Simulation summary

MnCo2Se6 (C2/m), sheet, 1 layer by rVV10 → average nearest-neighbor distance ⟨d_NN⟩ 2.408 angstrom, height difference Δz between the highest and lowest atoms 2.994 angstrom, cell length a 3.426 angstrom, lattice constant b 17.57 angstrom
hexagonal Al3Hf2Ni (P6_3/mmc, hexagonal), Mo_Hf, substitution level 1/12 by MACE-MPA-0 (machine-learned potential) → substitution energy E_sub 0.4 eV
orthorhombic Co3Ni2Pt3 (Immm, orthorhombic), (010)-oriented surface, thickness t = 9.3 Å by DFT-PBEsol → surface energy 2.6 J/m²
FeCoSi (Pnma), Ir substituting for Co, 25% Ir by DFT-PBEsol → average DOS within approximately ±0.4 eV of the Fermi level 1.074 states/eV per atom, spin polarisation in the vicinity of the Fermi level -22.09 %, total spin magnetic moment of the cell 5.663 Bohr magnetons, largest atomic spin magnetic moment 1.981 Bohr magnetons